Simulation summary

1. fcc Pd (111)/β-K2SO4 (100) contact: r2SCAN+rVV10 with HSE06 band edges (remark: this method failed a lab check: a barrier's change between two metals on one substrate) electron barrier 4.15 eV, hole barrier 3.43 eV
2. Cu2As on Si(001): r²SCAN interface energy 0.08 J/m²
3. Cr3Ge on O-terminated diamond(110): r²SCAN interface energy -1.41 J/m²
4. a-SiO2/largely crystalline HfO2 with a mixed AlO_x–AgO_x layer (75% Al, 25% Ag): r2SCAN with HSE06's opening (remark: a learned potential made the glass) calculated slab gap 4.322 eV